Calculated properties

* 2H-LiNbSe2 (P63/mmc): r2SCAN+rVV10 ρ_calc 5.96 g cm⁻³, decomposition energy (negative if stable) -33 meV atom⁻¹, E_coh 4.70 eV atom⁻¹